Hf₂TlC(10-10) surface (P6₃/mmc), thickness t = 5.7 Å / PBEsol / surface formation energy: 2.27 J/m2
Hf₂TiO₆(001) surface (P4₂/mnm), thickness t = 4.7 Å / r²SCAN / surface formation energy: 2.68 J/m2
AgSn₂Bi(100) surface (P2₁/m), thickness t = 7.9 Å / WC (remark: doubtful: it includes the strain energy of another functional's geometry) / surface formation energy: 0.46 J/m2
BaPt4In6 (I-42m), (001) surface, 10.0 Å film / PET-MAD-S 1.6 (machine-learned potential) / surface formation energy: 1.07 J/m2